{"formula": "one helium atom introduced into the amorphous WN structure", "case": "mean over cells, most stable site half filled in equilibrium with ideal He gas", "xc": "RPBE on rescaled r2SCAN geometries", "remark": "not checked against measurements; a learned potential made the glass", "log₁₀[p_gas(25 °C)/bar]": 22.8, "log₁₀[p_gas(100 °C)/bar]": 19.4, "log₁₀[p_gas(400 °C)/bar]": 13.4}
{"formula": "GaAs (gallium arsenide)", "case": "H-Mg pair (H_{i}–Mg_{Ga}), charge 0, Cs symmetry, local vibrational mode: the 4th highest of 5, mainly a stretch of As-Mg", "xc": "r2SCAN meta-GGA", "remark": "the cell may be too small", "change in harmonic vibrational wavenumber when magnesium-26 replaces magnesium-24 in the defect center [cm⁻¹]": -10.7}
{"formula": "β-Si3N4(0001) with 6.0 NH2 and 6.0 NH per nm²", "case": "band of the wag of NH2 bonded to Hf and Si (the lower in wavenumber of 2 such; one mode per cell) at the reacting site before the step N-HfCl(NH2)2* + NH3 → N-Hf(NH2)3* + HCl (earlier: HfCl4 binds at N-H and loses Cl as HCl, then NH3 replaces the grafted group's Cl with NH2, releasing HCl (twice)), 1.5 nm² cell", "xc": "DFT (PBEsol)", "remark": "not checked against measurements", "IR band intensity per simulation cell (electric field along the surface normal) [km/mol]": 5.5}
{"formula": "abstraction reaction Cu(iPr-amd) + NH2 -> Cu(CH3CH(CH3)NC(CH2)NCH(CH3)CH3) + NH3 (gas phase)", "case": "iPr-amd: N,N'-diisopropylacetamidinate", "xc": "ωB97M-V//ωB97X-D3(BJ)", "Eckart tunneling coefficient of the highest-lying transition state at 100 °C": 1.4, "Eckart tunneling coefficient of the highest-lying transition state at 200 °C": 1.3, "Eckart tunneling coefficient of the highest-lying transition state at 300 °C": 1.2, "Eckart tunneling coefficient of the highest-lying transition state at 400 °C": 1.1}
{"formula": "ZnTe (zinc telluride)", "case": "Bi substitutional on Zn (BiZn)", "xc": "r2SCAN+rVV10 with HSE06 band edges", "remark": "such peaks were too low in GaN", "PL band maximum ħω_max for radiative capture of a VBM hole in charge state 0 [eV]": 1.04}
{"formula": "Al on Hf's site in a stack of monoclinic HfO2(010) between Mo(110) electrodes", "case": "7-fold O-coordinated site in m-HfO2, 5.5 Å from the electrode's outermost plane at interface 1, 9.4×10¹³ cm⁻²", "xc": "r2SCAN meta-GGA", "remark": "one site in one model; not checked against measurements", "E_f(E_F = electrode Fermi level) vs. fcc Al and hcp Hf [eV]": 2.00}
{"formula": "HfZrO4 (HZO)", "sg": "Pc", "case": "Y-Mg pair (YZr–MgHf), polar o-phase, (001) planes stacked Hf/Zr/Hf/Zr, q = -1", "xc": "r2SCAN meta-GGA", "O Bader charge (one atom, 1.2 Å from the defect center) [e]": -0.79, "O Bader charge (one atom, 2.0 Å from the defect center) [e]": -0.76, "O Bader charge (one atom, 2.1 Å from the defect center) [e]": -1.36, "O Bader charge (one atom, 2.2 Å from the defect center) [e]": -1.31, "O Bader charge (one atom, 2.7 Å from the defect center) [e]": -1.36, "O Bader charge (one atom, 2.8 Å from the defect center) [e]": -1.35}
{"formula": "unpassivated (10-10) face of wurtzite ZnO", "case": "ordered monolayer of the carboxylic acid C13H23F3O2 (R-COOH → RCOO* + H*, R = 12,12,12-trifluorododecyl, H* on a surface anion), molecules packed at 2.39 per nm², 2 to a cell", "xc": "optB88-vdW on rev-vdW-DF2 geometries", "remark": "not checked against measurements", "average reaction energy per adsorbate (uncoated surface and gas as reference, negative = favourable) [eV]": -3.71}
{"formula": "tetragonal AlTiN2", "sg": "I4_1/amd", "case": "diffusion of interstitial Cr, alloy with an ordered atomic arrangement", "xc": "optB86b-vdW on r2SCAN geometries", "remark": "not checked against measurements", "diffusion barrier along [001] [eV]": 0.43, "migration barrier in all three dimensions [eV]": 0.67, "solution energy at the highest saddle point, relative to bulk Cr [eV]": 8.48}
{"formula": "gaseous ZrCl4(NHMe2)", "case": "name: tetrachloro(dimethylamine)zirconium", "xc": "binary-encounter-Bethe (BEB) theory on G0W0 levels//ωB97X-D3(BJ)", "remark": "not checked against measurements", "maximum total electron-impact ionization cross section [Å²]": 26.5, "incident electron energy at maximum ionization cross section [eV]": 71}
{"formula": "the reaction Nb(CH3)3Cl2* → Nb(CH3)2Cl2* + CH3* on Si-terminated NbSi2(10-12) precovered with 7.8 Cl per nm²", "case": "1.53 nm² cell", "xc": "optB88-vdW//rev-vdW-DF2", "remark": "the same calculation in rev-vdW-DF2 missed its lab check on clean surfaces' barriers; the surface itself rearranges; an adsorbed state may be short-lived; the layer has a lower arrangement that the search missed; DFT didn't follow the whole path", "barrier height from the adsorbed reactant to the transition state [eV]": 0.72}
{"formula": "reaction RuCp2* → Ru(Cp)* + (Cp)* on Al-terminated RuAl(100) precovered with 5.0 C2H5 per nm²", "case": "lateral cell area: 1.61 nm²", "xc": "harmonic transition-state theory on RPBE//rev-vdW-DF2", "remark": "a lower path may have been missed; DFT didn't follow the whole path; may be too fast, as any rise to the separated fragments isn't counted; the reactant is unbound in this method, so this means little", "log10 k_f(200 °C) in s⁻¹": -35.2, "log10 k_f(300 °C) in s⁻¹": -27.1, "log10 k_f(400 °C) in s⁻¹": -21.3}
{"formula": "the aqueous cleavage of the B-N bond of B(NH2)(OH)-NHB(NH2)2 (a cluster model of boron nitride) by HF", "case": "3 further explicit waters, etchant at 1 mol/L, associative path", "xc": "PBE0-D3(BJ)/SMD//B3LYP-D4", "remark": "this method missed its lab check", "G(reactant complex) − G(separated reactants) at 25 °C [kJ/mol]": 6.0, "relative Gibbs energy of TS1 (B-F formation, 25 °C, separated reactants taken as zero) [kJ/mol]": 37.1, "ΔG for forming the first intermediate, an adduct, from the separate reactants at 25 °C [kJ/mol]": -15.9, "Gibbs energy ΔG of the 2nd intermediate (addition complex) relative to the infinitely separated reactants at 25 °C [kJ/mol]": 7.0, "Int3 adduct free energy vs. free reactants (25 °C) [kJ/mol]": 1.7, "TS4 Gibbs energy ΔG referenced to the separate reactants at 25 °C (B–N bond rupture) [kJ/mol]": 23.5}
{"formula": "amorphous In-Ga-Zn oxide (In:Ga:Zn = 4:1:1)", "case": "In atom (bonded to 5 O; 3.93 Å from the defect) at an O vacancy with one H 4.0 Å away (charge -1; as H on metal; the missing O was bonded to 4 In; the metals nearest to the vacant site are In at 1.7 Å, In at 1.9 Å, In at 2.0 Å, Zn at 3.7 Å and Ga at 3.8 Å)", "xc": "r2SCAN meta-GGA", "remark": "not checked against measurements; a learned potential made the glass; metals trap two of the electrons, and in HSE06 such forms are almost never as stable as charge +1; without the cell's charged background, about 0.2 eV higher per unit of positive charge; with the core hole its sign may differ", "initial-state In 1s core-level shift (CLS) from the mean In binding energy in the defect-free film [eV]": 0.00, "ΔE_B(In 1s, initial state) with respect to the same site in the defect-free cell [eV]": -0.13}
{"formula": "Ta-segregated Cu(001)/TiN(001) coincidence interface", "case": "area per solute 0.83 nm², supercell with 13:9 surface cells, rotation angle 33.7°, in-plane strains in TiN of 1.5% and 1.5%", "xc": "r2SCAN meta-GGA", "remark": "not checked against measurements; an idealized interface, with no sites tried inside the TiN", "E_seg^FS, solute from a bulk substitutional site in Cu to the Cu fracture surface (negative = binding) [eV]": 0.34}
{"formula": "monoclinic hafnium oxide", "case": "W-Lu pair (WHf–LuHf), charge 0, spin 1/2, about C1 symmetry, nucleus: O with 1 W at 1.92 Å, 1 Hf at 2.10 Å and 1 Lu at 2.32 Å, 1.92 Å from the atom with the most spin", "xc": "HSE06 hybrid DFT", "isotropic ¹⁷O hyperfine constant A_iso [MHz]": 0.50, "¹⁷O anisotropic hfi parameter (A∥ − a)/2 [MHz]": -7.13, "¹⁷O quadrupolar coupling constant C_Q [MHz]": -3.07, "electric field gradient asymmetry parameter": 0.61, "Voronoi spin population of the atom [electrons]": 0.041, "spin-up minus spin-down p occupation in the atom's PAW sphere [electrons]": 0.017}
{"formula": "H diffusion into the Co/Si-terminated CoSi2(110) surface", "case": "hydrogen at 1.2 atoms per nm², moving from its lowest energy minimum at depths up to 2.15 Å to its lowest at depths of 2.15 to 4.3 Å", "xc": "RPBE on rescaled rev-vdW-DF2 geometries", "remark": "not checked against measurements; not the effective barrier, as the route passes a lower minimum that would trap the atom", "saddle-point energy relative to the initial site, ZPE not included [eV]": 0.21}
{"formula": "substitutional Zn on Mo sites at the (112)[1-10] symmetric tilt grain boundary of C11b-MoSi2", "case": "substitutional at the most open Mo site, one solute per 0.82 nm²", "xc": "r2SCAN meta-GGA", "remark": "not checked against measurements", "E_seg relative to a substitutional site in bulk MoSi2 (negative if bound) [eV]": -0.85}
{"formula": "amorphous AlOF", "case": "ligand transfer F* + Zn(CH3)2 → CH3* + ZnF(CH3), which hands CH3 to a top Al atom (originally bonded to 4 F and 2 O), 1.39 nm² cell", "xc": "rev-vdW-DF2//r2SCAN+rVV10", "remark": "not checked against measurements; one site of one small amorphous model; the starting site has a lower form", "ΔE of the deepest bound state found vs. the separated reactants [eV]": -0.62, "ΔE (most strongly bound state found → separated products) [eV]": 1.78}
{"formula": "exit-channel complex of the gas-phase HfH(CH3O)3 + AlH3 → HfH2(CH3O)2 + AlH2(CH3O) ligand exchange", "case": "spin singlet", "xc": "PBE0-D3(BJ)//ωB97X-D3(BJ)", "remark": "not checked against measurements", "relative enthalpy ΔH at 298 K (isolated reactants taken as zero) [kJ/mol]": -145.0}
{"formula": "zero-bias MIM junction of FE ZrO2(001) (Pca2_1) with Mo(110) on both sides", "case": "8 cation planes thick, bcc Mo strained to fit the film, abrupt single-domain model, polarization counted from cubic fluorite, with 1/2 O added and 1/2 H added for each outermost cation at its top interface, polarized away from the top interface, planes counted from the interface that the polarization points away from", "xc": "r2SCAN+rVV10", "remark": "not checked against measurements", "layer-projected DOS at the Fermi energy, cation layer 1 [per eV per cation]": 0.031, "layer-projected DOS at the Fermi energy, cation layer 2 [per eV per cation]": 0.0022, "layer-projected DOS at the Fermi energy, cation layer 3 [per eV per cation]": 0.00015, "layer-projected DOS at the Fermi energy, cation layer 4 [per eV per cation]": 1.5e-05, "layer-projected DOS at the Fermi energy, cation layer 5 [per eV per cation]": 4.8e-05, "layer-projected DOS at the Fermi energy, cation layer 6 [per eV per cation]": 0.00063}
{"formula": "H-terminated Ge(100)-(2×1) (one H per dimer atom)", "case": "C atom (in C2H6In; bonded to 3 H and In; one of 2 alike) of reacted InMe3 (split into C2H6In (on Ge) and CH3 (on Ge)), adsorbed at an areal density of 0.78/nm²", "xc": "PBEsol ΔSCF on r2SCAN+rVV10 geometries", "remark": "its lab check passed, but had no case like this; other products may be lower", "C 1s BE (vs. E_vac of the adsorbate-free surface, one-point calibration to experiment) [eV]": 288.50}
{"formula": "reaction Pt(CH3)2(CO)2(g) → Pt(s) + 1/3 C2H2(g) + 2 CO(g) + 4/3 CH4(g)", "xc": "RPBE//rev-vdW-DF2", "remark": "this method missed its lab check, putting depositions too far uphill", "reaction energy (electronic) [eV]": 0.82, "ΔG at 200 °C with each gas at 1 bar [eV]": -0.93, "ΔG at 300 °C with each gas at 1 bar [eV]": -1.26, "ΔG at 400 °C with each gas at 1 bar [eV]": -1.58}
{"formula": "MoN", "sg": "Pnma", "case": "Y migration by the vacancy mechanism, on Mo's site, paired with a vacancy of Mo, axes b < c < a", "xc": "RPBE on r2SCAN geometries", "remark": "the same calculation in r2SCAN missed its lab check; the perfect host can distort, which makes this less sure; a structure wasn't relaxed in its final electronic state", "activation energy of diffusion at a fixed vacancy concentration [eV]": 2.40}